Computed values

Calculations on Th diffusion along the Σ3 (111)[1-10] symmetric tilt grain boundary in fcc Ir with DFT-r2SCAN (remark: this method missed its lab check) yield a relative energy of substitutional Th, referenced to the most stable Th state there of 0.00 eV and an energy of the Th_Ir–V_Ir pair relative to the most stable Th state there of 0.27 eV.